With r2SCAN meta-GGA, we obtain for PbZrF6 (Cmme) a number of 2p electrons per fluorine atom in filled states of 5.6 and an occupied F 2p band centre relative to the VBM of -2.53 eV.